compound  space group  case  functional  remark  result
In4Al3P4Bi3  R3m, no. 160  -  PBEsol  -  shear modulus (Hill average) 22.74 GPa; Young's modulus (Hill average) 59.74 GPa; elastic constant C11 87.50 GPa; elastic constant C12 39.23 GPa; elastic constant C13 32.11 GPa; elastic constant C33 98.61 GPa
Pb4C3Ge  I-42m  -  PET-MAD-S 1.6 (machine-learned potential)  without LO-TO splitting  top optical phonon 458 cm-1
ordered Ta0.5Nb0.5  Cmme, no. 67  -  PBEsol  -  volume 17.6 Å³/atom
CuAg3S2  R-3m, no. 166  -  PBEsol  -  energy of formation 0.01 eV/atom
Ag5Li  Pmmm  on the lattice of Ag5Cu  r2SCAN  -  lowest optical phonon at the zone centre (negative if imaginary) 43.95 cm⁻¹
ordered Zn0.25Cd0.75Sb2  P1, no. 1  -  PET-OMat-S (machine-learned potential)  -  shear modulus (Hill average) 14.74 GPa; Young's modulus (Hill average) 38.27 GPa; highest zone-centre vibration of the computed cell 173.6 cm⁻¹; energy of mixing from ZnSb2 and CdSb2 in the Pna21 structure 3.573 meV/atom; Poisson's ratio (Hill average) 0.299; longitudinal speed of sound in a polycrystal 3.122 km/s
Rb2SeCl4IBr  I4mm, no. 107  -  PET-OMat-S+D3(BJ) (machine-learned potential)  -  volume 31.3 Å³/atom
CaAl2Ge2  P-3m1  -  rev-vdW-DF2  -  density of states within about 0.2 eV of the Fermi level 0.119 states/eV per atom